With DFT-r2SCAN, we obtain for AlW2 [P4_2/mnm, #136] (+1% isotropic strain within the (110) plane) a N(E) within ~0.4 eV of EF of 0.504 states/eV per atom, a strain energy of 4.443 meV atom⁻¹ and an avg. in-plane stress (+ = tension) of 4.635 GPa.
With DFT-r2SCAN, we obtain for I2MoP2W [Pmc2_1, #26] (-3% isotropic strain within the (010) plane) a N(E) within ~0.4 eV of EF of 0.561 states/eV per atom.
Calculations on magnetite (Fe3O4) [Fd-3m, #227] with DFT-PBEsol (remark: not the ground state) yield a N(E) within ~0.4 eV of EF of 1.064 states/eV per atom, a spin polarization P close to the Fermi level of -25.75 % and a largest local magnetic moment (spin contribution) of 3.655 μ_B. In experiments on it, the ordered moment is 3.7 μB (powder, for Fe, 298 K, B (octahedral) site, room temperature uncertain).
With DFT-PBE, we obtain for Ru3WO8 [R-3] (+1.6% biaxial strain in the (0001) plane) a N(E) within ~0.4 eV of EF of 0.652 states/eV per atom.
Calculations on N6Ta3Ti2W [P3, #143] (-1.2% isotropic strain within the (0001) plane) with DFT-PBE yield a N(E) within ~0.4 eV of EF of 0.143 states/eV per atom, a strain energy of 6.872 meV atom⁻¹ and an avg. in-plane stress (+ = tension) of -8.252 GPa.
Calculations on TaW5N6 [Pm] with SCAN yield a N(E) within ~0.4 eV of EF of 0.433 states/eV per atom.
With DFT (LDA), we obtain for AsSb6SiZr10 [P-31m, #162] a N(E) within ~0.4 eV of EF of 0.495 states/eV per atom.
With rev-vdW-DF2, we obtain for CPbSiSn [P3m1, #156] (at 8 gigapascals) a N(E) within ~0.4 eV of EF of 0.335 states/eV per atom.